First-principles data

Calculations on a Ga atom (neighbours O at 1.80, 1.81 and 1.86 Å; H at 1.67 Å; nearest metal Zn at 3.05 Å; 1.67 Å from the defect) at an O vacancy holding two H (charge +2; as one H on metal and a hydroxyl; the missing O was bonded to 2 In, 1 Ga and 1 Zn; nearest metals Ga at 1.9 Å, Zn at 2.1 Å, In at 2.3 Å, In at 2.5 Å and Zn at 3.3 Å) in InGaZnO$_4$ (amorphous, quench rate = 3 K/ps) with r2SCAN ΔSCF (remark: not checked against measurements; a learned potential made the glass; without the cell's charged background, about 0.2 eV higher per unit of positive charge) yield a Ga 2p core-level shift (CLS) from the mean Ga binding energy in the pristine film of 0.45 eV.